BaIr2P2 (space group No. 129) by r2SCAN → E_form -0.78 eV/atom
LiBePO4 (space group No. 82) by r2SCAN → E_form -2.69 eV/atom